Computed values

Cs5RbAu2Ge8 [Pm] by DFT (LDA) → ΔE_mix vs. Pmmn Rb₃AuGe₄ and Pmmn Cs₃AuGe₄ 0.564 meV atom⁻¹